crystal & symmetry & functional & a [Å] & lattice parameter b [Å] & cell parameter along the c axis [Å] & crystal density [g/cm^3] & average distance from each atom to its closest neighbor [Å] & angle β between the conventional lattice vectors a and c [deg] \\
\hline
TiVRh & P2/c & r²SCAN & 6.054 & 6.194 & 9.681 & 7.775 & 2.540 & 108.3 \\
Sn3Si3N8 & Pm & r²SCAN & 8.207 & 3.142 & 8.231 & 4.941 & 1.813 & 119.0 \\